ZrTiPd2Cu2Al2 (P-4m2) was studied in PET-MAD-S 1.6 (machine-learned potential), where its second-order elastic constant C44 equals 64.87 GPa, its isotropic Poisson ratio (VRH) equals 0.355, its aggregate compressional wave velocity V_P equals 5.286 km/s, its polycrystalline shear wave velocity equals 2.507 km/s and its θ_D from the mean sound velocity equals 340.4 K.
Within LDA, AuAgCl6 (P312) is found to have a second-order elastic constant C44 of 13.58 GPa, an isotropic Poisson ratio (VRH) of 0.377, an aggregate compressional wave velocity V_P of 3.573 km/s, a polycrystalline shear wave velocity of 1.586 km/s and a θ_D from the mean sound velocity of 191.7 K.
MgAu₅Al (P4/mmm) was studied in PET-OMat-S (machine-learned potential), where its second-order elastic constant C44 equals 40.60 GPa, its isotropic Poisson ratio (VRH) equals 0.385, its aggregate compressional wave velocity V_P equals 3.261 km/s, its polycrystalline shear wave velocity equals 1.411 km/s and its θ_D from the mean sound velocity equals 180.5 K.
Within PET-OMAD-S (machine-learned potential), Mg₂PbS₃ (P3̄m1) is found to have a second-order elastic constant C44 of 47.77 GPa, an isotropic Poisson ratio (VRH) of 0.242, an aggregate compressional wave velocity V_P of 5.018 km/s, a polycrystalline shear wave velocity of 2.926 km/s and a θ_D from the mean sound velocity of 355.6 K.